DFT results

Within HISS, interstitial H in amorphous In-Ga-Mg oxide (In:Ga:Mg = 1:1:1) (mean over sites) (remark: a learned potential made the glass; not checked against measurements; some of its traps are shallow in r2SCAN, and may ionise in a larger cell) is found to have an Ec − ε(+/-) of 0.00 eV and a (+1/-1) charge transition level below the conduction band minimum, after any downhill hop in each charge state of -0.05 eV.